r2SCAN on a learned potential's paths predicts that platinum diffusion via vacancies in tetragonal NiPt₃ in P4/mmm, #123 (path: the easiest) has a diffusion barrier of 1.08 eV.

CCSD(T) embedded in RPA+ predicts that migration of the aluminum interstitial in hexagonal boron nitride (q=+1) (remark: this method missed its lab check) has a migration energy within the (0 0 1) plane of 0.14 eV.

HSE06 hybrid DFT predicts that the silicon–vacancy pair moving on the indium sublattice in bixbyite indium oxide (q=-2) (remark: In earlier runs, with structures that HSE06 relaxed itself, its barrier was 2.00 eV, so r2SCAN's may not suit this or the later methods; this method missed its lab check) has a migration energy barrier for 3D percolation of 2.19 eV.

HSE06 hybrid DFT gives Bi migration by the vacancy mechanism in SiC in F-43m (3C, on Si's site, paired with a vacancy of Si, charge -1, unpaired electrons: 2) (remark: The final single points moved r2SCAN's barrier by +0.19 eV, so it depends on the k-points, or on which electronic state a run finds; At the lowest form or the saddle a carrier is only weakly bound, and spreads over much of the supercell; In HSE06 the form with 0 unpaired electrons is 0.09 eV lower, and its own barrier is 4.93 eV) a migration energy (E_m) for three-dimensional transport of 4.59 eV and a peak energy of the highest guest-atom jump of 3.24 eV.

r2SCAN meta-GGA gives migration of the zirconium interstitial in ordered zinc-blende SiGe (q=+1, unpaired electrons: 3) (remark: If the spin changes on the way, to 1 unpaired electrons, the barrier in r2SCAN could be as low as 1.99 eV; If the spin changes on the way, to 1 unpaired electrons, the barrier in HSE06 could be as low as 2.05 eV) a migration energy (E_m) for three-dimensional transport of 2.36 eV.

RPA+ on r2SCAN's orbitals gives Li migration by the interstitial mechanism in HfO2 (polar orthorhombic, charge +1) (remark: this method missed its lab check) a migration energy along the [0 0 1] direction of 1.15 eV.

r2SCAN meta-GGA predicts that migration of the helium interstitial in bulk 2H-molybdenum disulfide (q=0) (remark: this method missed its lab check) has a migration energy within the (0 0 1) plane of 0.90 eV.

HSE06 hybrid DFT gives migration of the silver interstitial in rhombohedral yttrium oxyfluoride (q=+1) a migration energy (E_m) for three-dimensional transport of 2.73 eV.

HSE06 hybrid DFT gives migration of the molybdenum interstitial in zinc-blende aluminum arsenide (q=0) (remark: At the highest saddle the closed shell isn't the lowest electronic state; If the spin changes on the way, to 4 unpaired electrons, the barrier in r2SCAN could be as low as 2.25 eV; If the spin changes on the way, to 4 unpaired electrons, the barrier in HSE06 could be as low as 2.22 eV; If the spin changes on the way, to 2 unpaired electrons, the barrier in r2SCAN in the smaller cell could be as low as 2.72 eV) a migration energy barrier for 3D percolation of 3.24 eV.

r2SCAN on a learned potential's paths gives palladium diffusion via vacancies in monoclinic Pd₄AgBi in C2/m, #12 (path: the easiest) a diffusion barrier of 0.70 eV.

HSE06 hybrid DFT gives migration of the cobalt interstitial in corundum alumina (q=+1, unpaired electrons: 2) a migration barrier within the (0 0 1) plane of 2.82 eV.

HSE06 hybrid DFT predicts that the nitrogen–vacancy pair moving on the oxygen sublattice in bixbyite scandium oxide (q=-1) has a migration energy (E_m) for three-dimensional transport of 2.94 eV and a peak energy of the highest guest-atom jump of 2.91 eV.

RPA+ on r2SCAN's orbitals gives Ag migration by the interstitial mechanism in C (diamond-cubic, charge +1) (remark: r2SCAN's own value at that k-point differs by 0.38 eV from that with the cell's usual sampling, so the defect's levels disperse or its state differs) a migration energy barrier for 3D percolation of 3.57 eV.

RPA+ on HSE06's orbitals predicts that migration of the oxygen interstitial in wurtzite aluminum nitride (q=-2) (remark: this method missed its lab check) has a migration energy within the (0 0 1) plane of 1.24 eV.

RPA+ on HSE06's orbitals predicts that migration of the molybdenum interstitial in zinc-blende indium phosphide (q=+1, unpaired electrons: 5) (remark: The test that the top is a first-order saddle didn't settle) has a migration energy barrier for 3D percolation of 1.01 eV.

RPA+ on HSE06's orbitals predicts that P migration by the interstitial mechanism in Si2N2O (orthorhombic, charge -1) (remark: this method missed its lab check) has a migration energy along the [0 0 1] direction of 1.28 eV.

r2SCAN meta-GGA predicts that migration of the hafnium interstitial in diamond-cubic silicon (q=+1, unpaired electrons: 3) (remark: If the spin changes on the way, to 1 unpaired electrons, the barrier in r2SCAN could be as low as 2.18 eV; If the spin changes on the way, to 1 unpaired electrons, the barrier in HSE06 could be as low as 2.21 eV) has a migration energy barrier for 3D percolation of 2.47 eV.

CCSD(T) embedded in RPA+ predicts that fluorine diffusion via vacancies in rock-salt sodium fluoride (q=+1) has a migration energy for a nearest-neighbour jump of 3.25 Å of 0.86 eV.

HSE06 on a learned potential's paths gives calcium diffusion via vacancies in monoclinic CaBiO₂Cl in P2₁/m, #11 (ion charge: 2, path: the easiest) a diffusion barrier of 1.35 eV.

r2SCAN meta-GGA gives the sulfur–vacancy pair moving on the oxygen sublattice in rutile germanium dioxide (q=0) a migration energy (E_m) for three-dimensional transport of 3.56 eV and a peak energy of the highest guest-atom jump of 2.00 eV.

r2SCAN on a learned potential's paths gives oxygen diffusion via vacancies in monoclinic HZO in P2₁, #4 (ion charge: -2, path: the easiest) a diffusion barrier of 0.68 eV.

r2SCAN meta-GGA predicts that the silver–vacancy pair moving on the titanium sublattice in rock-salt titanium carbide (remark: The search reached its limit of time before it had tried every likely hop, so a lower path is likelier than usual; The C atoms round a vacancy of Ti can bond to each other in many ways, of which a search meets only some) has a migration energy (E_m) for three-dimensional transport of 5.74 eV.

r2SCAN meta-GGA predicts that migration of the nickel interstitial in monoclinic zirconia (q=0) (remark: this method missed its lab check) has a migration energy within the (1 0 0) plane of 1.69 eV.

HSE06 hybrid DFT gives Ni migration by the vacancy mechanism in ZnS in F-43m (zinc-blende, on Zn's site, paired with a vacancy of Zn, charge -2, unpaired electrons: 2) a migration energy (E_m) for three-dimensional transport of 1.20 eV and a peak energy of the highest guest-atom jump of 0.86 eV.

RPA+ on HSE06's orbitals predicts that V migration by the interstitial mechanism in GaP (zinc-blende, charge 0, unpaired electrons: 5) has a migration energy barrier for 3D percolation of 0.91 eV.

r2SCAN meta-GGA gives migration of the cobalt interstitial in rock-salt magnesium oxide (q=+1, unpaired electrons: 2) a migration energy (E_m) for three-dimensional transport of 0.28 eV.

r2SCAN meta-GGA gives Si migration by the interstitial mechanism in InGaZnO4 (ordered crystalline, charge +4) (remark: In r2SCAN a form with the displaced host atom further from the guest, or the host further rearranged, lies up to 0.4 eV below the lowest compact form; this method missed its lab check) a migration energy along the [0 1 0] direction of 1.97 eV.

r2SCAN+U on a learned potential's paths gives oxygen diffusion via vacancies in monoclinic Sr₂CoSbO₆ in C2/m, #12 (ion charge: -2, path: the easiest) a diffusion barrier of 0.81 eV.

HSE06 hybrid DFT gives migration of the copper interstitial in wurtzite beryllium oxide (q=+1) a migration barrier within the (0 0 1) plane of 0.39 eV.

RPA+ on r2SCAN's orbitals predicts that migration of the sodium interstitial in α-quartz silica (q=+1) (remark: this method missed its lab check) has a migration energy along the [0 0 1] direction of 0.12 eV.

r2SCAN on a learned potential's paths predicts that silicon diffusion via vacancies in monoclinic LaRuSi₂ in P2₁/m, #11 (path: the easiest) has a diffusion barrier of 1.78 eV.

r2SCAN meta-GGA predicts that Al migration by the vacancy mechanism in Rh in Fm-3m (fcc, on Rh's site, paired with a vacancy of Rh) has a migration energy (E_m) for three-dimensional transport of 1.62 eV, a peak energy of the highest guest-atom jump of 0.76 eV, a Q (diffusion) of 3.46 eV, a vacancy formation energy E_f of 1.81 eV and a solute–vacancy pair binding energy (negative = repulsive) of -0.03 eV.